Simulation summary

With r²SCAN, we obtain for tetragonal La-Sc-Mg compound La2ScMg in No. 123 a mean interband ε2 from 800 to 2500 nm of 37.